Calculated properties

Within MS-B86bl, Sc5HfN6 (C2/m) is found to have a near-Fermi-level density of states (DOS, window half-width ≈ 0.4 eV) of 0.121 states/eV per atom.
Within TM, TaVSi6C8 (Pm) (+3% uniaxial strain along [100]) is found to have a near-Fermi-level density of states (DOS, window half-width ≈ 0.4 eV) of 0.223 states/eV per atom, a spin polarization near the Fermi level of 1.11 % and a maximum site-projected spin moment of 0.549 Bohr magnetons.
Within MGGAC, Fe2Ni9As (P4/mmm, No. 123) is found to have a near-Fermi-level density of states (DOS, window half-width ≈ 0.4 eV) of 0.639 states/eV per atom, a spin polarization near the Fermi level of -51.83 % and a maximum site-projected spin moment of 3.241 Bohr magnetons.
Within DFT (LDA), AgAu3O4 (P-1) (P-1 order with 46% unlike pairs) is found to have a near-Fermi-level density of states (DOS, window half-width ≈ 0.4 eV) of 0.274 states/eV per atom.
Within r2SCAN-L, 4H(a)-tantalum diselenide (shear strain of +5.4% between the [1-100] and [0001] directions) is found to have a near-Fermi-level density of states (DOS, window half-width ≈ 0.4 eV) of 0.663 states/eV per atom.
niobium disulfide (P6_3/mmc, No. 194) (fixed NbSe2 cell) was studied in r2SCAN-L, where its near-Fermi-level density of states (DOS, window half-width ≈ 0.4 eV) equals 0.668 states/eV per atom.
Mg4NiPtS8 (C2/m, No. 12) (+1.6% strain applied along the [100] axis) was studied in DFT (LDA) (remark: doubtful: the average over energy may be far from the value at the Fermi level itself, and can even change the other way), where its near-Fermi-level density of states (DOS, window half-width ≈ 0.4 eV) equals 0.377 states/eV per atom.
Within BEEF-vdW, gamma-brass Au9In4 ((001) plane strained biaxially by +3%) is found to have a near-Fermi-level density of states (DOS, window half-width ≈ 0.4 eV) of 0.314 states/eV per atom, an E_strain of 9.324 meV atom⁻¹ and a direction-averaged in-plane stress σip (positive for tension) of 1.978 GPa.
Within r2SCAN+rVV10+SOC, SrLi6Zn4 (P-6m2, No. 187) is found to have a near-Fermi-level density of states (DOS, window half-width ≈ 0.4 eV) of 0.448 states/eV per atom.
Within DFT-PBEsol, Mo16AgAu (C2/m, No. 12) (+1.6% strain applied along the [100] axis) is found to have a near-Fermi-level density of states (DOS, window half-width ≈ 0.4 eV) of 0.862 states/eV per atom, an E_strain of 1.232 meV atom⁻¹ and a uniaxial tensile stress (negative in compression) of 1.627 GPa.
MnFeCo3Ni3 (Cccm, No. 66) ((001) plane strained biaxially by -2%) was studied in DFT-r2SCAN, where its near-Fermi-level density of states (DOS, window half-width ≈ 0.4 eV) equals 0.628 states/eV per atom, its spin polarization near the Fermi level equals -52.81 %, its maximum site-projected spin moment equals 3.495 Bohr magnetons, its E_strain equals 6.514 meV atom⁻¹ and its direction-averaged in-plane stress σip (positive for tension) equals -5.138 GPa.
Within DFT-r2SCAN, ScAl2GeNO (R-3m, No. 166) is found to have a near-Fermi-level density of states (DOS, window half-width ≈ 0.4 eV) of 0.454 states/eV per atom.
Within DFT (LDA), L10-ordered MnGa (uniaxial ε_[110] = +3%, ε⊥ = 0) (remark: not the ground state) is found to have a near-Fermi-level density of states (DOS, window half-width ≈ 0.4 eV) of 1.201 states/eV per atom and a maximum site-projected spin moment of 2.960 Bohr magnetons.
CuGa2Te4 (Fmm2, No. 42) was studied in DFT (LDA), where its near-Fermi-level density of states (DOS, window half-width ≈ 0.4 eV) equals 0.442 states/eV per atom.
B5Al3PSb7 (Pmm2, No. 25) (uniaxial ε_[100] = -2.4%, ε⊥ = 0) was studied in DFT-r2SCAN, where its near-Fermi-level density of states (DOS, window half-width ≈ 0.4 eV) equals 0.078 states/eV per atom, its E_strain equals 6.003 meV atom⁻¹ and its uniaxial tensile stress (negative in compression) equals -3.691 GPa.
Within SOGGA, ordered PtSi0.5Sn0.5 (Fdd2, No. 43) (fixed Pt2GeSn cell) is found to have a near-Fermi-level density of states (DOS, window half-width ≈ 0.4 eV) of 0.387 states/eV per atom.